Simulation summary

We ran r²SCAN+rVV10 on the reaction HfCp2Me2 → C12H15Hf* + H* (by C-H scission; HfCp2Me2 = bis(cyclopentadienyl)dimethylhafnium) at a full inhibitor layer of trimethoxy(propyl)silane (bound by Si(nPr)(OMe)3 → SiC6H15O3* + ½ H2; 1.9 per nm²), less one molecule per cell, on pristine Ru(0001) (1.57 nm² supercell) and found that its Bader charge of the reacting Ru atom at the transition state is 0.05 e, its Bader charge of the reacting C atom at the transition state is -0.32 e and its Bader charge of the reacting H atom at the transition state is -0.04 e.